AFQMC gives potassium barium mercury antimonide (KBaHgSb) (No. 216) a cohesive energy of 2.276 eV/atom.